Relaxed structures from a DFT study of the reaction N-H* + Al(iBu)3 → N-Al(iBu)2* + isobutane (first ligand exchange) on β-Si3N4(0001) with 6.0 NH2 and 6.0 NH per nm²

They can include metastable forms, forms that only their symmetry keeps from distorting, and reference structures, such as a clean host or a free molecule. Many lattices were held, and may come from another functional. Learned potentials proposed many of the starting structures, and made any amorphous part.

A slab (1 Al, 12 C, 72 H, 69 N and 45 Si atoms), relaxed in r2SCAN+rVV10 with the first 60 atoms held:
199
Lattice="13.1581 0 0 -6.5791 11.3953 0 0 0 27.5" pbc="T T F"
H 10.907 0.976 6
H 6.859 1.361 6
H 1.971 1.461 6
H 4.328 4.775 6
H 0.28 5.159 6
H 8.55 5.26 6
H -2.251 8.573 6
H 6.859 8.958 6
H 1.971 9.058 6
H 4.546 1.866 6.36
H -0.657 2.727 6.36
H 9.268 3.005 6.359
H -2.033 5.664 6.36
H 5.922 6.525 6.36
H 2.69 6.803 6.359
H 4.546 9.463 6.36
H -0.657 10.323 6.36
H -3.89 10.602 6.359
N 8.772 0 7.197
Si 10.487 0.212 7.197
Si 7.731 1.378 7.197
Si 1.52 2.207 7.197
N -0.203 2.392 7.197
N 4.609 2.426 7.197
N 8.752 2.779 7.197
N 2.193 3.798 7.197
Si 3.908 4.011 7.197
Si 1.152 5.177 7.197
Si 8.099 6.006 7.197
N -1.97 6.225 7.197
N 6.376 6.19 7.197
N 2.173 6.577 7.197
N -4.386 7.597 7.197
Si -2.672 7.809 7.197
Si 7.731 8.975 7.197
Si 1.52 9.804 7.197
N -0.203 9.989 7.197
N 4.609 10.023 7.197
N -4.406 10.375 7.197
N 4.386 0 8.649
N 10.985 1.02 8.649
N 1.97 1.372 8.649
N 6.782 1.406 8.649
Si 5.059 1.591 8.649
Si -1.152 2.42 8.649
Si 9.251 3.586 8.649
N -2.193 3.798 8.649
N 4.406 4.818 8.649
N 0.203 5.205 8.649
N 8.549 5.171 8.649
Si -1.52 5.39 8.649
Si 5.427 6.218 8.649
Si 2.672 7.384 8.649
N 4.386 7.597 8.649
N -2.173 8.617 8.649
N 1.97 8.969 8.649
N 6.782 9.003 8.649
Si 5.059 9.188 8.649
Si -1.152 10.017 8.649
Si -3.908 11.183 8.649
Si 10.489 0.206 10.102
Si 7.739 1.392 10.101
Si 1.505 2.207 10.102
N -0.219 2.388 10.094
N 4.619 2.412 10.096
N 8.761 2.792 10.093
N 2.192 3.798 10.125
Si 3.912 3.996 10.101
Si 1.158 5.188 10.1
Si 8.086 6.007 10.101
N -1.962 6.212 10.092
N 6.361 6.19 10.094
N 2.179 6.593 10.096
N -4.384 7.597 10.126
Si -2.664 7.797 10.101
Si 7.74 8.986 10.1
Si 1.506 9.805 10.1
N -0.219 9.984 10.098
N 4.61 10.009 10.099
N -4.398 10.389 10.095
N 2.191 11.394 10.128
N 10.973 1.014 11.552
N 1.957 1.378 11.555
N 6.801 1.421 11.555
Si 5.082 1.589 11.56
Si -1.163 2.407 11.556
Si 9.251 3.604 11.552
N -2.19 3.8 11.642
N 4.405 4.802 11.553
N 0.215 5.222 11.551
N 8.528 5.173 11.552
Si -1.504 5.385 11.552
Si 5.415 6.201 11.552
Si 2.667 7.397 11.558
N 4.386 7.591 11.648
N -2.169 8.597 11.557
N 1.957 8.977 11.563
N 6.797 9.004 11.555
Si 5.077 9.179 11.551
Si -1.165 10.001 11.56
Si -3.908 11.203 11.554
N 4.392 0 11.65
N -0.157 2.409 12.936
N 4.573 2.458 12.939
N 8.758 2.737 12.936
N -2.02 6.248 12.932
N 6.418 6.206 12.936
N -0.16 10.009 12.95
N 4.576 10.062 12.926
N -4.406 10.329 12.935
Si 10.489 0.238 13.026
Si 7.728 1.381 13.021
Si 1.539 2.206 13.022
Si 3.897 4.022 13.017
Si 1.135 5.151 13.017
Si 8.114 5.997 13.019
N 2.173 6.525 12.953
Si -2.687 7.817 13.02
Si 7.739 8.96 13.008
Si 1.53 9.847 13
N 8.781 0.013 13.171
N 2.194 3.799 13.166
N 8.765 7.586 13.164
H 4.166 1.826 13.631
H 9.506 2.703 13.629
H -0.492 3.089 13.623
H -2.427 5.613 13.619
H 2.962 6.407 13.596
H 6.032 6.818 13.65
H -3.648 10.277 13.619
H -0.503 10.696 13.625
H 4.853 9.584 13.776
H 1.697 7.964 14.276
N 10.924 1.109 14.439
N 6.735 1.306 14.414
N 2.112 1.392 14.429
N 4.318 4.937 14.425
N 0.12 5.054 14.405
N 8.671 5.18 14.43
N -2.274 8.718 14.421
N 6.765 8.955 14.448
H -0.548 5.804 14.527
N 1.942 8.945 14.484
H 2.963 8.919 14.548
H 1.836 0.434 14.587
H 11.894 1.344 14.594
H 6.073 2.046 14.593
H 8.364 4.233 14.601
H 5.3 5.084 14.614
H -1.308 8.944 14.605
H 6.494 9.86 14.813
H 7.177 8.422 15.204
H 10.462 0.815 15.291
H 7.158 0.96 15.265
H 2.092 1.932 15.285
H 3.826 4.659 15.265
H 0.629 4.91 15.27
H 8.697 5.728 15.28
H -2.753 8.471 15.276
H -0.699 10.467 15.702
H 4.538 9.855 15.758
H 2.024 6.705 16.197
H 4.701 1.02 16.324
H 0.312 6.915 16.471
Al 1.439 9.198 16.464
H 4.058 7.624 16.728
C -0.291 10.191 16.683
C 1.302 7.237 16.843
C 4.434 9.775 16.853
H 5.756 8.045 17.005
H 2.871 11.259 17.017
H -1.027 9.476 17.09
H 11.9 0.347 17.182
C 4.724 8.327 17.239
C 3.004 10.183 17.227
H 6.506 10.424 17.176
H 7.027 0.756 17.252
C 4.889 0.79 17.378
C 5.485 10.699 17.47
C 6.224 0.062 17.556
H 4.068 0.148 17.721
H 2.26 4.768 17.685
H 0.503 4.784 17.925
H 4.848 1.722 17.954
C 1.455 5.174 18.308
C 1.451 6.703 18.271
H 4.581 8.191 18.316
H 2.92 10.121 18.325
H 5.433 10.65 18.563
H 2.415 7.046 18.674
H -0.635 6.95 18.793
C -0.129 11.148 19.032
C 0.349 7.248 19.174
H 0.367 8.34 19.213
H 0.842 10.672 19.2
H 1.589 4.784 19.323
H -0.905 10.466 19.398
H 6.411 0.66 19.643
H 0.44 6.872 20.198

A slab (1 Al, 8 C, 62 H, 69 N and 45 Si atoms), relaxed in r2SCAN+rVV10 with the first 60 atoms held:
185
Lattice="13.1581 0 0 -6.5791 11.3953 0 0 0 27.5" pbc="T T F"
H 10.907 0.976 6
H 6.859 1.361 6
H 1.971 1.461 6
H 4.328 4.775 6
H 0.28 5.159 6
H 8.55 5.26 6
H -2.251 8.573 6
H 6.859 8.958 6
H 1.971 9.058 6
H 4.546 1.866 6.36
H -0.657 2.727 6.36
H 9.269 3.005 6.359
H -2.033 5.664 6.36
H 5.922 6.525 6.36
H 2.689 6.803 6.359
H 4.546 9.463 6.36
H -0.657 10.323 6.36
H -3.89 10.602 6.359
N 8.772 0 7.197
Si 10.487 0.212 7.197
Si 7.731 1.379 7.197
Si 1.52 2.207 7.197
N -0.203 2.392 7.197
N 4.609 2.426 7.197
N 8.752 2.779 7.197
N 2.193 3.798 7.197
Si 3.908 4.011 7.197
Si 1.152 5.177 7.197
Si 8.099 6.006 7.197
N -1.97 6.225 7.197
N 6.376 6.191 7.197
N 2.173 6.577 7.197
N -4.386 7.597 7.197
Si -2.672 7.809 7.197
Si 7.731 8.975 7.197
Si 1.52 9.804 7.197
N -0.203 9.989 7.197
N 4.609 10.023 7.197
N -4.406 10.375 7.197
N 4.386 0 8.649
N 10.985 1.02 8.649
N 1.97 1.372 8.649
N 6.783 1.406 8.649
Si 5.059 1.591 8.649
Si -1.152 2.42 8.649
Si 9.251 3.586 8.649
N -2.193 3.799 8.649
N 4.406 4.818 8.649
N 0.203 5.205 8.649
N 8.549 5.171 8.649
Si -1.52 5.389 8.649
Si 5.427 6.218 8.649
Si 2.672 7.384 8.649
N 4.386 7.597 8.649
N -2.173 8.617 8.649
N 1.97 8.969 8.649
N 6.782 9.003 8.649
Si 5.059 9.188 8.649
Si -1.152 10.017 8.649
Si -3.908 11.183 8.649
Si 10.489 0.2 10.098
Si 7.741 1.385 10.098
Si 1.507 2.204 10.103
N -0.219 2.388 10.095
N 4.615 2.409 10.097
N 8.761 2.791 10.087
N 2.189 3.797 10.122
Si 3.909 3.993 10.097
Si 1.16 5.19 10.097
Si 8.081 6.01 10.095
N -1.959 6.223 10.096
N 6.356 6.185 10.095
N 2.181 6.591 10.097
N 8.768 7.596 10.117
Si -2.673 7.805 10.093
Si 7.733 8.983 10.099
Si 1.502 9.804 10.098
N -0.225 9.977 10.125
N 4.618 10.011 10.091
N -4.398 10.384 10.1
N 2.193 11.393 10.11
N 6.801 1.407 11.549
Si 9.257 3.614 11.532
N 0.218 5.231 11.549
N 8.531 5.181 11.545
N 1.992 8.988 11.544
N 6.779 8.973 11.542
Si 5.064 9.175 11.544
N 10.98 1.005 11.551
N 1.966 1.379 11.56
Si 5.084 1.572 11.551
Si -1.171 2.405 11.551
N -2.184 3.814 11.641
N 4.399 4.797 11.55
Si -1.499 5.402 11.557
Si 5.405 6.199 11.551
Si 2.658 7.404 11.562
N -2.217 8.618 11.553
Si -1.138 9.984 11.64
Si -3.896 11.193 11.557
N 4.377 7.587 11.658
N -2.179 11.386 11.655
N -0.175 2.402 12.94
N 4.564 2.452 12.926
N 8.763 2.749 12.9
N 6.395 6.185 12.943
N 4.57 10.065 12.917
N -4.44 10.33 12.935
Si 10.451 0.229 13.016
Si 7.734 1.397 13.018
Si 1.519 2.221 13.007
Si 3.897 4.018 13.011
Si 1.141 5.156 13.009
Si 8.088 5.986 13.01
N -2.018 6.272 12.954
N 2.155 6.543 12.966
Si -2.74 7.813 12.968
Si 7.695 8.966 13.012
Si 1.486 9.836 12.974
N 8.746 0.008 13.119
N 2.197 3.799 13.146
N -0.198 9.853 13.057
N 8.727 7.584 13.154
H 9.462 2.789 13.635
H -0.473 3.139 13.588
H -2.445 5.622 13.617
H 2.942 6.438 13.613
H 6.05 6.852 13.632
H 4.376 1.828 13.703
H 4.339 9.442 13.683
H -4.39 10.943 13.751
H -2.792 9.63 14.313
N 4.316 4.907 14.432
N 0.102 4.969 14.37
N 8.654 5.164 14.418
N -2.287 8.744 14.424
N 6.725 8.937 14.441
N 10.892 0.993 14.484
N 1.922 1.355 14.462
N 6.924 1.59 14.502
H 6.273 2.364 14.531
N 1.813 9.09 14.525
H 11.747 1.517 14.579
H 8.314 4.226 14.585
H 5.293 5.105 14.601
H -0.525 5.734 14.572
H 1.955 8.087 14.563
H 6.14 9.739 14.632
H 6.499 0.768 14.907
H 1.138 0.915 14.929
Al -0.402 9.226 14.921
H 10.187 1.224 15.166
H 2.477 1.845 15.151
H 0.593 4.701 15.214
H -2.717 8.286 15.227
H 2.434 9.573 15.162
H 4.346 0.425 15.288
H 3.841 4.623 15.279
H 8.632 5.71 15.27
H 7.216 8.642 15.276
H -2.346 6.248 15.744
H 0.481 6.811 15.935
C -0.044 7.721 16.25
C 4.607 0.165 16.329
C -0.718 10.659 16.333
H -3.478 9.952 16.379
H 0.178 11.283 16.465
H 5.677 2.031 16.727
H -1.37 5.231 16.789
C -1.981 6.142 16.77
H 0.72 8.268 16.83
C -3.185 10.85 16.931
H 2.519 0.113 16.967
H 3.931 2.127 17.047
C 4.814 1.474 17.098
C -1.168 7.349 17.232
H -1.866 8.201 17.31
H -0.744 10.083 17.271
H -2.847 5.966 17.418
H -2.962 10.541 17.959
H 4.995 1.256 18.157
H 0.064 6.256 18.638
C -0.647 7.09 18.647
H -0.123 7.967 19.037
H -1.455 6.838 19.344

A slab (1 Al, 8 C, 62 H, 69 N and 45 Si atoms), relaxed in r2SCAN+rVV10 with the first 60 atoms held:
185
Lattice="13.1581 0 0 -6.5791 11.3953 0 0 0 27.5" pbc="T T F"
H 10.907 0.976 6
H 6.859 1.361 6
H 1.971 1.461 6
H 4.328 4.775 6
H 0.28 5.159 6
H 8.55 5.26 6
H -2.251 8.573 6
H 6.859 8.958 6
H 1.971 9.058 6
H 4.546 1.866 6.36
H -0.657 2.727 6.36
H 9.269 3.005 6.359
H -2.033 5.664 6.36
H 5.922 6.525 6.36
H 2.689 6.803 6.359
H 4.546 9.463 6.36
H -0.657 10.323 6.36
H -3.89 10.602 6.359
N 8.772 0 7.197
Si 10.487 0.212 7.197
Si 7.731 1.379 7.197
Si 1.52 2.207 7.197
N -0.203 2.392 7.197
N 4.609 2.426 7.197
N 8.752 2.779 7.197
N 2.193 3.798 7.197
Si 3.908 4.011 7.197
Si 1.152 5.177 7.197
Si 8.099 6.006 7.197
N -1.97 6.225 7.197
N 6.376 6.191 7.197
N 2.173 6.577 7.197
N -4.386 7.597 7.197
Si -2.672 7.809 7.197
Si 7.731 8.975 7.197
Si 1.52 9.804 7.197
N -0.203 9.989 7.197
N 4.609 10.023 7.197
N -4.406 10.375 7.197
N 4.386 0 8.649
N 10.985 1.02 8.649
N 1.97 1.372 8.649
N 6.783 1.406 8.649
Si 5.059 1.591 8.649
Si -1.152 2.42 8.649
Si 9.251 3.586 8.649
N -2.193 3.799 8.649
N 4.406 4.818 8.649
N 0.203 5.205 8.649
N 8.549 5.171 8.649
Si -1.52 5.389 8.649
Si 5.427 6.218 8.649
Si 2.672 7.384 8.649
N 4.386 7.597 8.649
N -2.173 8.617 8.649
N 1.97 8.969 8.649
N 6.782 9.003 8.649
Si 5.059 9.188 8.649
Si -1.152 10.017 8.649
Si -3.908 11.183 8.649
Si 10.487 0.2 10.096
Si 7.741 1.385 10.098
Si 1.509 2.205 10.102
N -0.217 2.388 10.093
N 4.614 2.409 10.097
N 8.762 2.792 10.088
N 2.189 3.798 10.121
Si 3.909 3.994 10.097
Si 1.159 5.19 10.096
Si 8.08 6.011 10.095
N -1.961 6.223 10.096
N 6.355 6.186 10.097
N 2.179 6.592 10.1
N 8.768 7.597 10.116
Si -2.672 7.807 10.093
Si 7.732 8.982 10.098
Si 1.505 9.803 10.099
N -0.223 9.977 10.124
N 4.615 10.009 10.09
N -4.396 10.381 10.099
N 2.192 11.393 10.107
N 10.978 1.009 11.544
N 6.8 1.411 11.548
Si -1.168 2.404 11.548
Si 9.257 3.615 11.534
N 0.212 5.224 11.545
N 8.534 5.184 11.544
N 1.993 8.989 11.548
N 6.773 8.971 11.538
Si 5.058 9.174 11.544
N 1.977 1.377 11.554
Si 5.084 1.573 11.551
N -2.183 3.813 11.645
N 4.399 4.796 11.551
Si -1.502 5.402 11.559
Si 5.403 6.199 11.555
Si 2.649 7.399 11.571
N -2.213 8.622 11.55
Si -1.131 9.986 11.64
Si -3.893 11.191 11.554
N 4.371 7.585 11.668
N -2.175 11.384 11.656
N -0.172 2.377 12.933
N 4.569 2.452 12.928
N 8.755 2.763 12.909
N 6.396 6.179 12.947
N 4.572 10.072 12.916
N -4.447 10.334 12.932
Si 10.454 0.238 13.009
Si 7.733 1.405 13.017
Si 1.523 2.212 13.002
Si 3.898 4.017 13.012
Si 1.13 5.136 13.007
Si 8.09 5.99 13.008
N -2.018 6.277 12.959
N 2.132 6.537 12.975
Si -2.743 7.819 12.963
Si 7.689 8.968 13.007
Si 1.501 9.846 12.98
N 8.749 0.023 13.103
N 2.2 3.791 13.138
N 8.724 7.59 13.143
N -0.186 9.861 13.057
H 9.468 2.781 13.631
H -0.459 3.118 13.585
H -2.474 5.636 13.613
H 2.915 6.439 13.627
H 6.051 6.846 13.637
H 4.396 1.831 13.711
H 4.319 9.449 13.675
H -4.423 10.96 13.741
N 0.074 4.871 14.347
H -2.869 9.633 14.293
N 4.308 4.905 14.435
N 8.677 5.191 14.426
N -2.317 8.776 14.41
N 6.721 8.935 14.438
N 10.882 1.009 14.477
N 1.917 1.348 14.462
N 6.923 1.585 14.505
H 6.28 2.364 14.544
H -0.613 5.586 14.537
N 1.882 9.157 14.538
H 11.743 1.517 14.594
H 8.351 4.249 14.602
H 5.282 5.103 14.615
H 2.026 8.161 14.636
H 6.127 9.733 14.622
H 6.495 0.762 14.907
H 1.118 0.945 14.939
Al -0.438 9.269 14.899
H 2.495 1.826 15.14
H 2.505 9.685 15.135
H 10.175 1.219 15.165
H 0.569 4.659 15.205
H -2.716 8.297 15.216
H 4.273 0.355 15.318
H 3.819 4.632 15.278
H 8.62 5.751 15.269
H 0.529 6.936 15.253
H 7.22 8.659 15.274
C -0.058 7.571 15.917
H -0.959 6.975 16.15
C -0.728 10.657 16.347
C 4.569 0.123 16.356
H 2.577 6.807 16.472
H -3.38 9.806 16.533
H 0.149 11.301 16.497
H 5.564 2.045 16.677
C -3.179 10.772 17.003
H -4.105 11.358 16.966
C 4.747 1.453 17.095
H 3.832 2.062 17.076
C 0.75 7.743 17.223
H 1.206 8.746 17.249
H 1.494 5.709 17.339
C 1.894 6.732 17.327
H -0.741 10.053 17.265
H 4.987 1.262 18.148
H -2.952 10.577 18.057
H 2.485 6.866 18.24
H -0.998 8.306 18.399
H -0.546 6.605 18.526
C -0.146 7.623 18.454
H 0.4 7.837 19.379

A slab (1 Al, 8 C, 62 H, 69 N and 45 Si atoms), relaxed in r2SCAN+rVV10 with the first 60 atoms held:
185
Lattice="13.1581 0 0 -6.5791 11.3953 0 0 0 27.5" pbc="T T F"
H 10.907 0.976 6
H 6.859 1.361 6
H 1.971 1.461 6
H 4.328 4.775 6
H 0.28 5.159 6
H 8.55 5.26 6
H -2.251 8.573 6
H 6.859 8.958 6
H 1.971 9.058 6
H 4.546 1.866 6.36
H -0.657 2.727 6.36
H 9.269 3.005 6.359
H -2.033 5.664 6.36
H 5.922 6.525 6.36
H 2.689 6.803 6.359
H 4.546 9.463 6.36
H -0.657 10.323 6.36
H -3.89 10.602 6.359
N 8.772 0 7.197
Si 10.487 0.212 7.197
Si 7.731 1.379 7.197
Si 1.52 2.207 7.197
N -0.203 2.392 7.197
N 4.609 2.426 7.197
N 8.752 2.779 7.197
N 2.193 3.798 7.197
Si 3.908 4.011 7.197
Si 1.152 5.177 7.197
Si 8.099 6.006 7.197
N -1.97 6.225 7.197
N 6.376 6.191 7.197
N 2.173 6.577 7.197
N -4.386 7.597 7.197
Si -2.672 7.809 7.197
Si 7.731 8.975 7.197
Si 1.52 9.804 7.197
N -0.203 9.989 7.197
N 4.609 10.023 7.197
N -4.406 10.375 7.197
N 4.386 0 8.649
N 10.985 1.02 8.649
N 1.97 1.372 8.649
N 6.783 1.406 8.649
Si 5.059 1.591 8.649
Si -1.152 2.42 8.649
Si 9.251 3.586 8.649
N -2.193 3.799 8.649
N 4.406 4.818 8.649
N 0.203 5.205 8.649
N 8.549 5.171 8.649
Si -1.52 5.389 8.649
Si 5.427 6.218 8.649
Si 2.672 7.384 8.649
N 4.386 7.597 8.649
N -2.173 8.617 8.649
N 1.97 8.969 8.649
N 6.782 9.003 8.649
Si 5.059 9.188 8.649
Si -1.152 10.017 8.649
Si -3.908 11.183 8.649
N 8.774 0 10.117
Si 10.498 0.196 10.093
Si 7.745 1.391 10.094
Si 1.507 2.207 10.1
N -0.214 2.402 10.085
N 4.609 2.406 10.085
N 8.753 2.801 10.093
N 2.194 3.799 10.133
Si 3.914 3.996 10.101
Si 1.159 5.19 10.102
Si 8.084 6.013 10.101
N -1.963 6.214 10.093
N 6.357 6.196 10.101
N 2.185 6.592 10.1
N -4.389 7.604 10.137
Si -2.666 7.798 10.103
Si 7.726 8.989 10.104
Si 1.514 9.807 10.096
N -0.212 9.97 10.097
N 4.613 10.003 10.112
N -4.403 10.386 10.093
N 10.988 1.02 11.52
N 1.96 1.367 11.549
N 6.791 1.408 11.535
Si 5.075 1.548 11.522
Si -1.166 2.417 11.54
Si -3.904 11.19 11.55
Si 9.238 3.615 11.553
N -2.197 3.806 11.64
N 4.415 4.791 11.561
N 0.217 5.234 11.557
N 8.531 5.194 11.558
Si -1.507 5.39 11.557
Si 5.409 6.211 11.561
Si 2.675 7.4 11.56
N -2.163 8.585 11.567
N 1.979 8.982 11.553
N 6.779 9.018 11.561
Si 5.048 9.226 11.628
Si -1.139 9.976 11.568
N -2.181 11.357 11.635
N 4.386 7.604 11.675
N -0.141 2.441 12.907
N 4.538 2.383 12.887
N 8.715 2.773 12.937
N -2.035 6.245 12.943
N 6.416 6.211 12.944
N -4.401 10.325 12.943
Si 10.501 0.249 12.995
Si 7.714 1.395 12.998
Si 1.545 2.21 13.007
Si 3.916 3.957 12.999
Si 1.148 5.156 13.018
Si 8.109 6.005 13.03
N 2.175 6.534 12.961
Si -2.692 7.818 13.027
Si 7.725 8.968 12.992
Si 1.598 9.859 12.99
N -0.116 9.989 12.958
N 4.576 10.069 13.037
N 8.784 0.053 13.135
N 2.206 3.801 13.173
N 8.753 7.602 13.195
H 4.145 1.762 13.592
H 9.517 2.643 13.57
H -0.465 3.143 13.576
H -2.456 5.604 13.616
H 2.951 6.461 13.617
H -3.625 10.243 13.604
H -0.45 10.698 13.617
H 5.957 6.636 13.743
N 10.84 1.353 14.282
N 6.712 1.283 14.405
N 2.104 1.389 14.421
H 11.815 1.574 14.432
N 4.466 4.667 14.45
N 0.115 5.048 14.395
N 8.662 5.19 14.442
N -2.257 8.737 14.423
N 2.254 9.09 14.446
H 1.848 0.42 14.544
H 6.023 2.012 14.536
H -0.567 5.785 14.516
H 2.022 8.099 14.476
H -1.278 8.957 14.547
N 6.722 9.095 14.46
H 8.421 4.216 14.562
H 5.457 4.772 14.612
Al 4.521 9.24 14.771
H 6.816 10.052 14.799
H 4.247 6.615 15.045
H 10.415 1.092 15.161
H 7.123 8.512 15.191
H 7.226 1.115 15.261
H 2.023 1.913 15.283
H 3.974 4.418 15.294
H 0.592 4.847 15.264
H 8.63 5.711 15.308
H -2.685 8.434 15.288
H 1.854 9.522 15.276
C 4.445 7.467 15.694
H 1.663 6.842 15.81
H 5.358 11.389 15.982
H 5.47 7.268 16.051
C 4.692 10.575 16.306
H 2.546 5.457 16.438
H 3.715 11.074 16.444
C 2.26 6.493 16.656
C 3.499 7.347 16.92
H 3.133 8.343 17.214
H 6.703 8.727 17.201
H -5.867 10.402 17.247
H 1.602 6.472 17.533
C 6.615 9.681 17.727
C 5.179 10.201 17.719
H 4.554 5.733 17.9
C 4.227 6.755 18.129
H 4.542 9.414 18.137
H 12.299 0.825 18.307
H 5.117 7.333 18.388
C 11.66 0.008 18.662
H 10.635 0.389 18.706
H 6.977 9.525 18.748
H 3.582 6.71 19.014
H 5.393 11.149 19.681

A slab (1 Al, 8 C, 62 H, 69 N and 45 Si atoms), relaxed in r2SCAN+rVV10 with the first 60 atoms held:
185
Lattice="13.1581 0 0 -6.5791 11.3953 0 0 0 27.5" pbc="T T F"
H 10.907 0.976 6
H 6.859 1.361 6
H 1.971 1.461 6
H 4.328 4.775 6
H 0.28 5.159 6
H 8.55 5.26 6
H -2.251 8.573 6
H 6.859 8.958 6
H 1.971 9.058 6
H 4.546 1.866 6.36
H -0.657 2.727 6.36
H 9.268 3.005 6.359
H -2.033 5.664 6.36
H 5.922 6.525 6.36
H 2.69 6.803 6.359
H 4.546 9.463 6.36
H -0.657 10.323 6.36
H -3.89 10.602 6.359
N 8.772 0 7.197
Si 10.487 0.212 7.197
Si 7.731 1.378 7.197
Si 1.52 2.207 7.197
N -0.203 2.392 7.197
N 4.609 2.426 7.197
N 8.752 2.779 7.197
N 2.193 3.798 7.197
Si 3.908 4.011 7.197
Si 1.152 5.177 7.197
Si 8.099 6.006 7.197
N -1.97 6.225 7.197
N 6.376 6.19 7.197
N 2.173 6.577 7.197
N -4.386 7.597 7.197
Si -2.672 7.809 7.197
Si 7.731 8.975 7.197
Si 1.52 9.804 7.197
N -0.203 9.989 7.197
N 4.609 10.023 7.197
N -4.406 10.375 7.197
N 4.386 0 8.649
N 10.985 1.02 8.649
N 1.97 1.372 8.649
N 6.782 1.406 8.649
Si 5.059 1.591 8.649
Si -1.152 2.42 8.649
Si 9.251 3.586 8.649
N -2.193 3.798 8.649
N 4.406 4.818 8.649
N 0.203 5.205 8.649
N 8.549 5.171 8.649
Si -1.52 5.39 8.649
Si 5.427 6.218 8.649
Si 2.672 7.384 8.649
N 4.386 7.597 8.649
N -2.173 8.617 8.649
N 1.97 8.969 8.649
N 6.782 9.003 8.649
Si 5.059 9.188 8.649
Si -1.152 10.017 8.649
Si -3.908 11.183 8.649
N 8.777 0.001 10.144
Si 10.499 0.194 10.106
Si 7.74 1.39 10.107
Si 1.502 2.211 10.097
N -0.227 2.389 10.103
N 4.627 2.415 10.096
N 8.766 2.794 10.104
N 2.189 3.8 10.125
Si 3.912 3.994 10.099
Si 1.155 5.19 10.1
Si 8.088 6.011 10.102
N -1.966 6.213 10.093
N 6.363 6.182 10.092
N 2.17 6.592 10.09
N -4.387 7.599 10.129
Si -2.668 7.802 10.102
Si 7.738 8.992 10.112
Si 1.502 9.804 10.103
N -0.22 9.996 10.089
N 4.617 10.006 10.086
N -4.399 10.393 10.092
N 1.946 1.384 11.547
Si 5.411 6.188 11.543
Si 2.657 7.403 11.549
Si 5.082 9.137 11.518
Si -1.172 10.016 11.545
Si -3.908 11.209 11.547
N 4.387 0.016 11.633
N 11.011 0.974 11.591
N 6.813 1.422 11.571
Si 5.089 1.595 11.562
Si -1.165 2.407 11.568
Si 9.244 3.615 11.561
N 4.411 4.788 11.553
N 0.209 5.216 11.555
N 8.528 5.189 11.567
Si -1.511 5.397 11.558
N 4.379 7.566 11.604
N -2.176 8.61 11.552
N 1.932 8.972 11.557
N 6.797 9.028 11.565
N -2.192 3.8 11.659
N 4.574 2.458 12.944
N 8.762 2.724 12.94
N 6.405 6.223 12.935
N -2.044 6.271 12.927
N 2.174 6.523 12.929
N 4.474 9.938 12.868
N -0.161 10.055 12.912
N -4.402 10.353 12.925
Si 10.489 0.118 13.007
Si 7.736 1.361 13.045
Si 1.55 2.212 13.011
N -0.166 2.418 12.973
Si 3.897 4.025 13.019
Si 1.145 5.169 13.011
Si 8.104 6.045 13.021
Si -2.71 7.852 13.023
Si 1.518 9.799 13.03
Si 7.685 9.029 13.082
N 8.793 -0.001 13.24
N 2.188 3.804 13.167
N 8.741 7.635 13.194
H 4.141 1.821 13.616
H -0.444 3.183 13.598
H -2.425 5.637 13.629
H 2.923 6.494 13.621
H 6.02 6.872 13.62
H 4.155 9.295 13.589
H -3.666 10.334 13.63
H -0.528 10.683 13.625
H 9.341 2.946 13.742
H 12.139 1.219 14.194
N 2.162 1.396 14.396
N 4.324 4.933 14.428
N 0.131 5.089 14.41
N 8.629 5.198 14.446
N -2.237 8.74 14.418
N 1.976 8.937 14.424
N 11.377 0.583 14.502
N 6.749 1.32 14.451
N 6.742 9.168 14.493
H 1.855 0.451 14.579
H 6.045 2.028 14.595
H 5.305 5.113 14.59
H -0.524 5.846 14.552
H 1.681 7.983 14.561
H -1.257 8.913 14.589
H 8.137 4.343 14.672
H 6.955 8.397 15.122
H 10.845 1.099 15.201
H 2.126 1.945 15.246
H 7.166 0.991 15.309
H 3.86 4.638 15.278
H 0.612 4.855 15.269
H 8.673 5.795 15.263
H -2.748 8.557 15.27
H 2.144 9.43 15.286
Al 5.763 10.406 15.51
H 3.965 8.578 15.867
H -4.437 9.802 16.256
H 0.529 1.104 16.362
C 4.358 9.388 16.498
H -3.622 11.337 16.558
H 3.495 10.047 16.708
C 0.126 0.193 16.828
H 5.599 6.976 16.888
C -4.159 10.512 17.042
H 6.824 8.209 17.246
H 12.444 0.561 17.447
C 5.91 7.735 17.619
H -3.454 10.023 17.724
C 4.787 8.75 17.829
C -5.393 11.02 17.785
H 3.208 7.269 17.898
H -5.832 10.161 18.313
H 2.05 1.522 18.374
H 6.168 7.219 18.55
C 3.61 8.071 18.53
H 5.165 9.537 18.499
H 2.799 8.782 18.716
C 1.602 0.64 18.849
H 0.739 0.982 19.429
H 2.339 0.226 19.547
H 3.9 7.63 19.49
